PET-OMat-S (machine-learned potential) run on ZrHfN2 [P-3m1] finished: cell volume per atom = 11.9 Å³ per atom
GGA-PBE run on WHfCN [Pmn21] (remark: doubtful: it includes the strain energy of another functional's geometry) finished: formation energy from the elements = -0.56 eV atom⁻¹
GGA-PBE run on KAgSnF6 [F-43m] (remark: doubtful) finished: direction-averaged hole mass mh (harmonic mean) = 2.381 m_e
GGA-PBEsol run on Ni3Pd3FeMn [P4mm], (001) biaxial strain, ε = -0.5% finished: lattice parameter a = 3.707 Å, length of lattice vector c = 7.264 Å, volumetric mass density = 10.09 g/cm3, nearest-neighbor distance averaged over all atoms = 2.514 Å, min. Ni–1NN distance = 2.428 Å, longest Ni–X distance (X = first-shell neighbor) = 2.621 Å
r²SCAN run on GeIn2S2Te2 [Imm2] finished: lattice parameter a = 5.563 Å, lattice constant b = 5.923 Å, length of lattice vector c = 11.14 Å, volumetric mass density = 5.625 g/cm3, nearest-neighbor distance averaged over all atoms = 2.592 Å
GGA-PBE run on AlGaPtPd [P4mm] finished: density of states N(E) averaged over approximately EF ± 0.2 eV = 0.383 states/eV per atom, average electron speed at the Fermi level = 8.180 10⁵ m/s
GFN1-xTB (tight binding) run on Mo3WS6Se2 [P-6m2], under uniaxial strain of +0.75% in the [11-20] direction finished: calculated minimum direct band gap = 0.463 eV
DFT-LDA run on Ir5Ru [C2/m], ε = -3.6% along [001], all other strain components zero finished: density of states N(E) averaged over approximately EF ± 0.2 eV = 0.781 states/eV per atom, E(ε) − E(0) = 47.71 meV per atom, stress along the uniaxial loading direction (positive for tension) = -32.35 GPa
GGA-PBEsol run on GeSn2SSe2 [P3m1] finished: C44 = 34.55 GPa, Poisson's ratio (Hill) = 0.262, longitudinal acoustic velocity (polycrystalline average) = 3.838 km s⁻¹, vt (polycrystal) = 2.179 km s⁻¹, elastic-constant Debye temperature TD = 250.3 K
PET-OMAD-S (machine-learned potential) run on SrGa2Sn [P4/mmm], at 0.5 GPa finished: cell volume per atom = 23.2 Å³ per atom
GGA-PBEsol run on Ni6Ge2P [P-62m], biaxially strained by +2% in the (0001) plane, cell otherwise fixed finished: density of states N(E) averaged over approximately EF ± 0.2 eV = 0.236 states/eV per atom, E(ε) − E(0) = 12.35 meV per atom, average in-plane stress (tensile positive) = 8.246 GPa
PBE0@PBE run on SnHfSi2O8 [P3m1], on the lattice of SnGeSi2O8 finished: calculated minimum direct band gap = 6.035 eV
GGA-PBE run on BiInCu6 [Pmm2], (001) biaxial strain, ε = +3.6% finished: cell volume per atom = 15.9 Å³ per atom
revPBE run on Lu2YLaO6 [Pm], under uniaxial strain of +1% in the [100] direction finished: calculated minimum direct band gap = 3.606 eV
PBE+D3(BJ) run on VHf3S8 [P2/m], under uniaxial strain of -2% in the [010] direction finished: cell volume per atom = 20.1 Å³ per atom
PBE+D3(BJ) run on rocksalt SrSe finished: calculated minimum direct band gap = 2.900 eV; vs lab value: smallest direct gap = 4.47 eV (NaCl type, single crystal, 2 K, direct gap at X point)